Computed values

At the rev-vdW-DF2 level, the reaction Rh(CH₂CHCH₂)₂* + O* → Rh(CH₂CHCH₂)(CH₂CHCH)* + OH* on the Rh(111) surface (remark: this method missed its lab check) shows an activation barrier with respect to the separately adsorbed reactants of 1.46 eV.

At the RPBE//rev-vdW-DF2 level, the reaction hfac* + NH3* → Hhfac* + NH2* on Ru(0001) (Hhfac: hexafluoroacetylacetone (enol), hfac: hexafluoroacetylacetonate) (remark: a lower minimum lies just before the saddle) shows an activation barrier with respect to the separately adsorbed reactants of 0.96 eV.

According to RPBE//rev-vdW-DF2, the conversion of surface-bound Me-amd and H₂O into surface-bound HMe-amd and OH on nickel (111) (HMe-amd: N,N'-dimethylacetamidine, Me-amd: N,N'-dimethylacetamidinate) has an activation barrier with respect to the separately adsorbed reactants of 0.63 eV.

According to optB88-vdW//rev-vdW-DF2, the conversion of adsorbed Ti(N(CH₃)₂)2Cl₂ and AlH₃ species into adsorbed Ti(N(CH₃)₂)2Cl and AlH₃Cl species on Al₃Ti(110) with Al termination (remark: the same calculation in rev-vdW-DF2 missed its lab check) has an activation barrier with respect to the separately adsorbed reactants of 0.76 eV.

At the optB88-vdW//rev-vdW-DF2 level, the reaction MoO₂Br₂* + Al* → MoO₂Br* + AlBr* on the Mo(110) surface (remark: the same calculation in rev-vdW-DF2 missed its lab check; close to its periodic image, so may depend on the cell's size) shows an activation barrier with respect to the separately adsorbed reactants of 0.88 eV.

According to rev-vdW-DF2, H* + Nb(CH₃O)₂* → CH₃OH* + Nb(CH₃O)* on Si-terminated NbSi₂(101̄2) (remark: this method missed its lab check; a lower path, on which other bonds change too, may exist; only an estimate, as no saddle converged) has an activation barrier with respect to the separately adsorbed reactants of 1.92 eV.

At the rev-vdW-DF2 level, the reaction ScI3* + AlH2* → AlH2I* + ScI2* on Al/Sc-terminated Al3Sc(111) (remark: this method missed its lab check) shows an activation barrier with respect to the separately adsorbed reactants of 1.34 eV.

At the optB88-vdW//rev-vdW-DF2 level, the surface reaction SiN(CH₃)₂(ads) + H(ads) → HN(CH₃)₂(ads) + Si(ads) on Si-terminated PtSi(011) (lattice parameters b < a < c) (remark: the same calculation in rev-vdW-DF2 missed its lab check; the saddle is only one stage's, and another may be higher; DFT didn't follow the whole path) shows an activation barrier with respect to the separately adsorbed reactants of 1.57 eV.

At the r2SCAN+rVV10//rev-vdW-DF2 level, the reaction Al(N(CH3)2)* + H* → Al* + HN(CH3)2* on Al-terminated γ-TiAl(110) (remark: the same calculation in rev-vdW-DF2 missed its lab check; the slab's lower magnetic state isn't used) shows an activation barrier with respect to the separately adsorbed reactants of 1.84 eV.

At the optB88-vdW//rev-vdW-DF2 level, the reaction 2 NH2* → NH3* + NH* on N-terminated ε-TaN(10-11) (remark: the same calculation in rev-vdW-DF2 missed its lab check) shows an activation barrier with respect to the separately adsorbed reactants of 1.38 eV.

According to rev-vdW-DF2, the reaction Ti(CH3CH(CH3)O)2(NH2)* + H* → Ti(CH3CH(CH3)O)(NH2)* + CH3CH(CH3)OH* on N/Ti-terminated TiN(100) (remark: this method missed its lab check; the saddle is only one stage's, and another may be higher; DFT didn't follow the whole path) has an activation barrier with respect to the separately adsorbed reactants of 1.48 eV.

At the rev-vdW-DF2 level, the elementary step cyclo[CCCH₂CHCCHCH₂CH]* + O* -> cyclo[CCCH₂CHCCCH₂CH]* + OH* on the Ir(111) surface (remark: this method missed its lab check; a much lower path may exist) shows an activation barrier with respect to the separately adsorbed reactants of 1.50 eV.

According to rev-vdW-DF2, the reaction Ru(acac)3* + H* → Ru(acac)2* + Hacac* on Al-terminated RuAl(100) (Hacac: acetylacetone (enol), acac: acetylacetonate) (remark: this method missed its lab check; the path may rise further; only an estimate, as no saddle converged) has an activation barrier with respect to the separately adsorbed reactants of 0.17 eV.

According to optB88-vdW//rev-vdW-DF2, the reaction TiCl4* + SiCl3* → TiCl3* + SiCl4* on Si-terminated C54-TiSi2(111) (remark: the same calculation in rev-vdW-DF2 missed its lab check; further bonds break past the saddle) has an activation barrier with respect to the separately adsorbed reactants of 0.95 eV.

According to optB88-vdW//rev-vdW-DF2, the reaction AlH(CH3)2F* + IrF5* → Ir(CH3)F5* + AlH(CH3)F* on Al/Ir-terminated IrAl(110) (remark: the same calculation in rev-vdW-DF2 missed its lab check; a bond is so stretched that an adsorbate may be little more than its pieces; the barrier may be far too high, as the path may not begin at the reactant's lowest pose; only an estimate, as no saddle converged) has an activation barrier with respect to the separately adsorbed reactants of 2.06 eV.

According to r2SCAN+rVV10//rev-vdW-DF2, the reaction Mo((CH3)3CN)2(N(CH3)2)(NH2)* + H* → Mo((CH3)3CN)2(NH2)* + HN(CH3)2* on Mo/N-terminated β-Mo2N(001) (remark: the same calculation in rev-vdW-DF2 missed its lab check; the program warned about an electronic state; the saddle is only one stage's, and another may be higher; DFT didn't follow the whole path) has an activation barrier with respect to the separately adsorbed reactants of 1.76 eV.

According to r2SCAN+rVV10//rev-vdW-DF2, the IrSi(011) surface step from H₂O* + Cl* to HCl* + OH* (terminating layer Si, crystal axes b < a < c) (remark: the same calculation in rev-vdW-DF2 missed its lab check; only an estimate, as no saddle converged) has an activation barrier with respect to the separately adsorbed reactants of 0.64 eV.

According to rev-vdW-DF2, the reaction CH₃NC(CH₃)NCHO* + O* → CH₃NC(CH₃)NCO* + OH* on the Cu(111) surface (remark: this method missed its lab check) has an activation barrier with respect to the separately adsorbed reactants of 1.35 eV.

At the optB88-vdW//rev-vdW-DF2 level, the reaction CoCl₂* + Si* → CoCl* + SiCl* on the Co(0001) surface (remark: the same calculation in rev-vdW-DF2 missed its lab check; the saddle is only one stage's, and another may be higher; DFT didn't follow the whole path) shows an activation barrier with respect to the separately adsorbed reactants of 0.41 eV.

According to optB88-vdW//rev-vdW-DF2, the surface reaction TaI₅* + AlH₂* ⟶ TaI₄* + AlH₂I* on the Al-terminated Al₃Ta(110) slab (remark: the same calculation in rev-vdW-DF2 missed its lab check; a lower minimum lies just before the saddle; further bonds break past the saddle) has an activation barrier with respect to the separately adsorbed reactants of 0.04 eV.

At the optB88-vdW//rev-vdW-DF2 level, *Al(C₂H₅)₃Cl + *RhCl₂ → *Al(C₂H₅)₂Cl + *Rh(C₂H₅)Cl₂ on the mixed Al/Rh-terminated RhAl(110) surface (remark: the same calculation in rev-vdW-DF2 missed its lab check; the saddle is only one stage's, and another may be higher; DFT didn't follow the whole path) shows an activation barrier with respect to the separately adsorbed reactants of 0.75 eV.

According to r2SCAN+rVV10//rev-vdW-DF2, the elementary step SiCl* + H* → HCl* + Si* on NiSi₂(111) with Si termination (remark: the same calculation in rev-vdW-DF2 missed its lab check) has an activation barrier with respect to the separately adsorbed reactants of 1.51 eV.

According to rev-vdW-DF2, the reaction NH3* + F* → NH2* + HF* on Si-terminated hexagonal MoSi2(10-11) (remark: this method missed its lab check) has an activation barrier with respect to the separately adsorbed reactants of 1.22 eV.